| Compound | Space group | Case | Theory | Remark | Magnetic moment [μB/atom] | measured |
|---|---|---|---|---|---|---|
| rutile vanadium(IV) oxide | P42/mnm | biaxially strained by -2.4% in the (001) plane | revTPSS | - | 0.3 | - |
| VPtTe4 | P2/m | - | LDA | - | 0.2 | - |
| TiNiCdTe4 | - | ultrathin sheet | GGA-PBEsol | - | 0.0 | - |
| TiIrO3 | R3c | - | GGA-PBEsol | - | 0.2 | - |
| Hf2CoAgF11 | C2/m | - | PBE+U | - | 0.2 | - |
| VTaHfTe6 | P3m1 | - | optB88-vdW | - | 0.1 | - |
| FeLiF4 | Cmmm | - | WC | not the ground state | 0.8 | - |
| Ru4Cu3BaO12 | Im-3 | - | LDA+U | - | 0.0 | - |
| Ni3Co3FeMn | P4mm | - | GGA-PBEsol | - | 1.5 | - |
| FeMn3Ge2O8 | Imma | - | r²SCAN | - | 0.1 | - |
| Al3Ir2Mn3 | P-6m2 | [0001] axis strained by +2%, remaining dimensions unchanged | GGA-PBE | - | 1.3 | - |
| CoAgCu | P3m1 | - | GGA-PBE | - | 0.0 | - |
| GaTiLa2O6 | P4/mmm | under an applied pressure of 5 GPa | GGA-PBEsol | - | 0.1 | - |
| Co2CuI6 | - | ultrathin sheet | GGA-PBE | doubtful | 0.2 | - |
| CoAlRuTa | Pmmm | constrained to the TaRuIrCo lattice | LDA (VWN) | - | 0.0 | - |
| TaWCo6 | P4/mmm | -1.2% uniaxial strain along [110] | GGA-PBEsol | doubtful | 0.0 | - |
| NiCo | Pm-3m | - | revTPSS | - | 1.2 | Co0.5Ni0.5 (alloy, Fm-3m): saturation moment per atom 1.14 μB |
| Mn2OS | P-4m2 | - | RPBE | - | 0.0 | - |
| NbVS4 | - | ultrathin sheet, +1% uniaxial strain along the shortest lattice vector | LDA | - | 0.0 | - |
| Ni2MoP12 | C2/c | - | GGA-PBE | - | 0.0 | - |
| DyBaSrSbO6 | F-43m | - | r²SCAN | - | 0.5 | - |
| NiCoHfSi2 | I-4m2 | - | r²SCAN | - | 0.2 | - |
| PtFeGe2 | P21 | - | WC | - | 0.0 | - |
| MnFe2Pt3Ni6 | Pmm2 | - | r²SCAN | - | 1.3 | - |
| B2 CoFe | Pm-3m | - | r²SCAN | - | 2.4 | saturation moment per atom 2.5 μB (ordered CsCl type, 298 K, atomically ordered, approximate value) |
| VSnS4 | Cmmm | at 3 GPa | GGA-PBE | - | 0.2 | - |
| Ce2BiO2 | I4/mmm | +3% biaxial strain in the (100) plane | GGA-PBE | - | 0.2 | - |
| CdMnCl4 | - | ultrathin sheet | GGA-PBEsol | - | 0.8 | - |
| MnCd3Te4 | Pmm2 | biaxially strained by +4.5% in the (001) plane | B3LYP | - | 0.0 | - |
| TiMoN2 | P3m1 | - | AM05 | - | 0.0 | - |
| Al2Cr3Ti3C4 | P-3m1 | - | GGA-PBEsol | - | 0.0 | - |
| Pd6FeMn | Fm-3m | - | LDA | - | 1.1 | - |